With r²SCAN, we obtain for the (20-25) surface of Sc2MoAl3 (space group R-3m) a vacuum work function of 3.64 eV.
With r²SCAN, we obtain for a (10-14)-oriented surface of MgHfZr4N6 (space group P-3m1) a vacuum work function of 2.20 eV.